Computed values

| Formula | Space group | Case | Method | Ionization potential [eV] |
|---|---|---|---|---|
| CsKCd2Sb2 | P-3m1 | (11-20)-oriented surface, 9.6 Å thick | TASK | 3.6 |